First-principles data

monoclinic HfO2 in P21/c, Al on Hf's site next to interstitial Cu, charge +3, spin 1/2, about C1 symmetry, nucleus: Cu with 5 O at 1.80 to 2.36 Å, 1 Al at 2.53 Å and 1 Hf at 2.68 Å, part of the defect, 3.24 Å from the atom with the most spin / r²SCAN on HSE06 geometries (remark: not checked against measurements) / copper-63 quadrupolar coupling constant: 69.4 MHz
zinc-blende SiC, Cu at the Si position, 3C polytype, charge -1, spin 1, about C3v symmetry, nucleus: Cu with 4 C at 1.99 to 2.02 Å, part of the defect and with the most spin / HSE06 (remark: not checked against measurements) / copper-63 quadrupolar coupling constant: 77.1 MHz / EFG asymmetry parameter η: 0.00